Calculated properties

the gas-phase protolysis Ni(CH3O)Cl + CH3OH → Ni(CH3O)2 + HCl | collision-limit rate theory on ωB97M-V//ωB97X-D3(BJ) (remark: this method missed its lab check on rates; no saddle was found, and the real rate may be far lower) | log10 of an upper bound on the reaction probability per collision (100 °C, high-pressure limit) -11.5 | log10 of an upper bound on the reaction probability per collision (200 °C, high-pressure limit) -9.4 | log10 of an upper bound on the reaction probability per collision (300 °C, high-pressure limit) -8.1 | log10 of an upper bound on the reaction probability per collision (400 °C, high-pressure limit) -7.1
indium gallium oxide (amorphous, 1 In per 1 Ga), In atom (with a share of the trapped electrons; neighbours O at 2.12, 2.14, 2.16, 2.18 and 2.20 Å; nearest metal Ga at 3.04 Å; 2.37 Å from the defect) at an O vacancy (charge 0; the missing O was bonded to 3 In and 1 Ga; nearest metals In at 1.7 Å, In at 2.0 Å, In at 2.4 Å, Ga at 2.4 Å and Ga at 3.4 Å) | HSE06 ΔSCF on r²SCAN geometries (remark: not checked against measurements; a learned potential made the glass) | core-level In 3d binding-energy shift (relative to its element's mean in the defect-free film) -0.34 eV